DFT results

| crystal | system | theory | remark | result |
|---|---|---|---|---|
| Si(111):Cl (one Cl atop each top-layer Si atom) at an added Cl coverage of 5.2 per nm² | reaction HCl(g) → Cl(surface) + 1/2 H2(g), in-plane supercell area: 1.15 nm2 | rev-vdW-DF2//r2SCAN+rVV10 | r2SCAN+rVV10 missed its lab check on metals; a rebuilt layer, which a real surface needn't reach | mean reaction energy (from zero up to this coverage) -0.20 eV |
| hydroxylated monoclinic HfO2(-111), with 2.3 terminal OH and 2.3 bridging OH per nm², after replacing 0.8 OH per nm² by Br | reaction OH(surface) + HBr(g) → Br(surface) + H2O(g), 1.31 nm² cell | rev-vdW-DF2//r2SCAN+rVV10 | not checked against measurements | mean reaction energy (from zero up to this coverage) -0.52 eV |
| aluminum (110) surface, bare before adsorption, with 17.8 × 10¹⁴ H atoms/cm² adsorbed | reaction H(g) → H(surface), in-plane supercell area: 0.90 nm2 | rev-vdW-DF2//r2SCAN+rVV10 | r2SCAN+rVV10 missed its lab check; a rebuilt layer, which a real surface needn't reach | mean reaction energy (from zero up to this coverage) -2.41 eV |
| copper (111) surface, bare before adsorption, with 6.1 × 10¹⁴ Br atoms/cm² adsorbed | reaction 1/2 Br2(g) → Br(surface), in-plane supercell area: 0.66 nm2 | rev-vdW-DF2//r2SCAN+rVV10 | r2SCAN+rVV10 missed its lab check | mean reaction energy (from zero up to this coverage) -1.86 eV; mean reaction energy (from 4.6 per nm² up to this coverage) -1.91 eV |